When InZr4Se8 (space group R-3m) (element: Zr) is calculated with DFT-r2SCAN, the mean screening shift of the Zr 3d5/2 core level is -0.09 eV.